splitting of AlH(CH3)* into AlH* + CH3* on the mixed aluminum/ruthenium-terminated RuAl(110) surface was studied in harmonic transition-state theory on RPBE//rev-vdW-DF2, where its log10 of the rate constant of the forward reaction in s⁻¹ at 200 °C equals -7.6, its log10 of the rate constant of the forward reaction in s⁻¹ at 300 °C equals -4.2, its log10 of the rate constant of the forward reaction in s⁻¹ at 400 °C equals -1.9 and its 300 °C reverse rate constant per site at unit coverages, log10(k/s⁻¹) equals 6.0.

The band of the Si-O stretch of O bonded to Si and two Zr (mixed with the skeletal bend at Si bonded to three C and O; one mode per cell) at the reacting site after the step SiMe3(NMe2) → SiMe3* + NMe2* on m-ZrO2(-111) surface without adsorbates (cell covering 1.3 square nanometres) was studied in GGA-PBEsol (remark: the product may have lower forms), where its bond length averaged over the stretching bonds equals 1.672 Å.

Within rev-vdW-DF2, monolayer BN on a polar monolayer of CuInP2Se6 (√7×√7 on 1×1 cells, rotated by 19°, the polar layer strained to fit, the polar layer's dipole towards BN, which lies on its side with the Cu) (remark: not checked against measurements; sensitive to the choice of valence shells) is found to have an interlayer binding energy of 15.96 meV/Å^2 and a vertical distance between the nearest atomic planes of adjacent layers of 3.440 Å.

layered hexagonal (held flat) AlN with Y on 33.3% of the cation sites (clamped to the wurtzite phase's (0001) plane at -2% biaxial strain, one quasi-random Al32Y16N48 cell) was studied in HSE06 on r2SCAN+rVV10 geometries (remark: this method missed its lab check), where its calculated band gap (counting any defect levels) equals 3.13 eV.

Within ωB97M-V//ωB97X-D3(BJ), the gas-phase protolysis TaBr5 + CH3CH2OH → Ta(CH3CH2O)Br4 + HBr is found to have an Eckart κ(T) for the highest transition state at T = 100 °C of 1, an Eckart κ(T) for the highest transition state at T = 200 °C of 1, an Eckart κ(T) for the highest transition state at T = 300 °C of 1 and an Eckart κ(T) for the highest transition state at T = 400 °C of 1.

Within r2SCAN+rVV10, the band of the bend of OH bonded to Si (mixed with the torsion of OH bonded to Si; the lower in wavenumber of 2 such; one mode per cell) at the reacting site after the step O-HfI3* + NH3 → O-HfI2(NH2)* + HI (earlier: HfI4 binds at O-H and loses I as HI) on α-cristobalite SiO2(101) with a single-silanol density of 4.9 nm⁻² (cell covering 1.6 square nanometres) (remark: not checked against measurements; the product may have lower forms) is found to have an integrated IR absorption intensity per cell, polarised along the surface normal of 64 km/mol.

the reaction Si2Cl6* → SiCl2SiCl3* + Cl* on Si-terminated PtSi(011) (axes b < a < c) precovered with 3.8 CH2CHCH2 per nm² (1.58 nm² cell) was studied in harmonic transition-state theory on optB88-vdW//rev-vdW-DF2 (remark: the same calculation in rev-vdW-DF2 missed its lab check on clean surfaces' barriers; the barrier may be too high, as the path starts above the reactants' lowest state; the barrier may be too low, as DFT didn't follow the whole path; may be too fast, as any rise to the separated fragments isn't counted), where its log10 of the rate constant of the forward reaction in s⁻¹ at 200 °C equals 1.7, its log10 of the rate constant of the forward reaction in s⁻¹ at 300 °C equals 3.7, its log10 of the rate constant of the forward reaction in s⁻¹ at 400 °C equals 5.1 and its log10 γ (reaction probability per gas-phase collision with the surface, no blocking by the layer, 300 °C) equals -6.2.

the reaction Zr(cyclo[CCHCHCHCH])Cl3* → ZrCl3* + cyclo[CCHCHCHCH]* on Si-terminated ZrSi2(021) (axes c < a < b) was studied in rev-vdW-DF2 (remark: this method puts whole depositions too far uphill), where its reaction energy E_rxn, non-interacting separate adsorbates equals -0.33 eV.

Within r2SCAN+rVV10, the band of the symmetric Mo-O stretch of O bonded to Mo and Rh (one mode per cell) at the reacting site after the step MoO2Cl2 → MoO2Cl* + Cl* on bare Rh(111) (1.0 nm² cell) (remark: the product may have lower forms) is found to have a bond length averaged over the stretching bonds of 1.761 Å and an axial component of the bond's Cartesian interatomic force constant of 31.4 eV/Å².

Within DD-PBE0 on HSE06 geometries, Zr on C's site in C (Fd-3m) (charge -1, spin 1/2, about D2d symmetry, nucleus: C with 4 C at 1.53 to 1.55 Å, 4.38 Å from the atom with the most spin, mean of 8 alike) is found to have an isotropic ¹³C hyperfine coupling constant of 8.56 MHz, a ¹³C anisotropic hyperfine parameter b (A∥ = a + 2b) of 0.26 MHz and a net unpaired spin inside the atomic Voronoi polyhedron of 0.002 electrons.

An O atom (bonded to 4 Zn; 3.78 Å from the defect) at interstitial H (charge +1; as a hydroxyl; nearest metals Zn at 2.4 Å, Zn at 2.4 Å, Zn at 2.5 Å, Zn at 2.5 Å and Zn at 2.7 Å) in a-GaZnO (Ga:Zn = 1:5) was studied in LAK on r2SCAN geometries (remark: such values missed their lab check; a learned potential made the glass; the sign means little, as η is near 1), where its oxygen-17 quadrupolar coupling C_Q equals -2.17 MHz.

An O atom (bonded to 3 Ga; 3.97 Å from the defect) at an O vacancy with one H 3.5 Å away (charge -1; as H on metal; the missing O was bonded to 2 Ga and 1 Zn; the metals nearest to the vacant site are Ga at 1.3 Å, Ga at 1.8 Å, Zn at 2.1 Å, Ga at 3.2 Å and Ga at 3.5 Å) in a-GaZnO (Ga:Zn = 2:1) was studied in r²SCAN (remark: such values missed their lab check; a learned potential made the glass; metals trap two of the electrons), where its oxygen-17 quadrupolar coupling C_Q equals 5.83 MHz and its quadrupolar asymmetry parameter ηQ equals 0.32.

Within HISS, H interstitial in amorphous In-Si-O (In:Si = 14:1) (averaged over samples) (remark: a learned potential made the glass; not checked against measurements) is found to have a thermodynamic transition level (+1/-1) below EC (most favorable site per charge state, only hydride configurations at q = -1) of -0.98 eV.

A struck N lattice atom in gallium nitride (P63mc) (wurtzite phase, primary knock-on atom with 4 Ga nearest neighbors, 192-atom simulation cell, T = 0 K, initial velocity along [0.19 0.81 -1 0.17], 14° from the vector to a nearest neighbor, aimed 0.5 Å wide of the Ga atom 1.9 Å ahead, one 20.6 eV recoil event) was studied in r²SCAN (remark: not checked against measurements), where its excess potential energy ΔE_pot over the pristine lattice at the trajectory's highest-energy snapshot equals 17.38 eV.

One impact of a neutral 75 eV Ar atom on reconstructed bare β-Si3N4(0001) (perpendicular impact aimed 0.1 Å from the highest Si atom, trajectory 0.10 Å from an Si lying 0.6 Å below the top and 1.66 Å from an N at the top, slab temperature 0 K) was studied in r2SCAN molecular dynamics (remark: the slab is thin for this impact; one trajectory, not a mean), where its total kinetic energy of the atoms remaining at the end of the 278 fs trajectory equals 6.66 eV, its increase in potential energy at the end of the 278 fs run equals 18.31 eV and its energy dissipated by the damping representing the surrounding solid by the end of the 278 fs run equals 47.99 eV.

(Nd, Al) co-substituted perovskite SrTiO3 (3 Nd on Sr sites and 3 Al on Ti sites per 8 formula units) (one SQS realization, zero-stress geometry, s.g. P1, a ≤ b ≤ c in pseudocubic notation) was studied in PBEsol on r2SCAN+rVV10 geometries (remark: not checked against measurements), where its average titanium Born charge along a equals 6.53 e, its average Born effective charge of Ti along the b axis equals 6.70 e, its average Born effective charge of Ti along the c axis equals 5.96 e, its average aluminum Born charge along a equals 3.28 e, its average Born effective charge of Al along the b axis equals 3.24 e and its average Born effective charge of Al along the c axis equals 3.89 e.

Within DLPNO-CCSD(T)/CBS//B3LYP-D4 plus ωB97M-V/SMD solvation, the aq. reaction producing SiF2(OH)(GeH3) + GeH4 from HF + SiF(OH)(GeH3)2 (in pure water, 1 M undissociated molecules, continuum solvation only) (remark: checked against only a few measurements; the continuum hydrates HF too weakly) is found to have a change in Gibbs energy on reaction at 25 °C of -139.1 kJ mol⁻¹.

the gas-phase reaction MoH2Cp2 + Si(OCH3)(OSiH3)3 → MoH(OSi(OSiH3)3)Cp2 + CH4 (second reactant: a molecular model of a methoxy group; surface modeled: silica) was studied in PBE0-D3(BJ)//ωB97X-D3(BJ) (remark: not checked against measurements), where its ΔHr(T = 298 K) equals -116.9 kJ mol⁻¹.

A Zn atom (bonded to 4 O; 3.38 Å from the defect) at an O vacancy holding two H (charge +2; as one H on metal and a hydroxyl; the missing O was bonded to 1 Ga and 3 Zn; nearest metals Ga at 1.7 Å, Zn at 2.3 Å, Zn at 2.8 Å, Zn at 3.0 Å and Zn at 3.4 Å) in a-GaZnO (Ga:Zn = 1:2) was studied in r²SCAN (remark: not checked against measurements; a learned potential made the glass; without the cell's charged background, about 0.2 eV higher per unit of positive charge; with the core hole its sign may differ), where its initial-state Zn 1s core-level binding energy shift relative to the Zn average in the defect-free film equals -0.03 eV and its change in the atom's initial-state Zn 1s binding energy on introducing the defect equals 0.08 eV.

An O atom (bonded to 2 In, 1 Ga and 1 Zn; 2.79 Å from the defect) at an O vacancy with one H 2.3 Å away (charge -1; as H on metal; the missing O was bonded to 1 In, 1 Ga and 1 Zn; the metals nearest to the vacant site are Ga at 1.6 Å, In at 1.8 Å, Zn at 2.6 Å, Zn at 2.9 Å and Ga at 3.4 Å) in In-Ga-Zn oxide (amorphous, 2:1:1 metal atomic ratio) was studied in HSE06 on r2SCAN geometries (remark: such values missed their lab check; a learned potential made the glass; metals trap two of the electrons, and in HSE06 such forms are almost never as stable as charge +1), where its oxygen-17 quadrupolar coupling C_Q equals 2.60 MHz.

SiH3(NMe2) adsorbed on fluorinated MgO(111), with 13.1 bridging F per nm² (molecularly adsorbed at 1.09 per nm²) was studied in r2SCAN+rVV10, where its surface deformation energy equals 0.01 eV, its adsorbate deformation energy equals 0.01 eV, its interaction energy of adsorbate and substrate frozen in their adsorbed geometries equals -0.41 eV and its nonlocal dispersion component of E_ads equals -0.27 eV.

Within r2SCAN on HSE06 geometries, interstitial Mn in diamond-cubic Ge (Fd-3m) (at the measured lattice, charge +1, spin 2, about C3v symmetry, nucleus: Ge with 4 Ge at 2.43 to 2.44 Å, 5.02 Å from the atom with the most spin, mean of 3 alike) (remark: the isotropic part lacks core polarization) is found to have an a_iso(⁷³Ge) of -2.26 MHz and a ⁷³Ge anisotropic hf coupling A_aniso (A∥ = A_iso + 2A_aniso) of -0.32 MHz.

Interstitial C in zinc-blende BP (F-43m) (neutral) was studied in HSE (remark: from a small supercell, whose images affect the defect strongly), where its on-site force constant of C along the softest direction equals 3.1 eV/Å², its on-site IFC of C (intermediate axis) equals 44.8 eV/Å² and its C self-force constant along the stiffest principal axis equals 49.3 eV/Å².

Within rev-vdW-DF2, SiCl4 adsorbed on Si-terminated NbSi2(10-12) precovered with 6.5 Br per nm² (1.53 nm² cell) (remark: the surface itself rearranges) is found to have a longest Cl-Si bond length in the adsorbate of 2.04 Å.